{"compound": "monoclinic MgRuGa₂", "space_group": "#14", "method": "PET-OMat-S (machine-learned potential)", "atomic volume [A^3/atom]": 16.9}
{"compound": "rhombohedral MgLaPt₄Al₂", "space_group": "#166", "method": "PET-OMAD-S (machine-learned potential)", "atomic volume [A^3/atom]": 17.5}
{"compound": "Pb2CN2Cl2", "space_group": "C2/m", "method": "GGA-PBEsol", "atomic volume [A^3/atom]": 20.8}
{"compound": "hexagonal MgSc₆Sn", "space_group": "#187", "method": "DFT-LDA", "atomic volume [A^3/atom]": 21.8}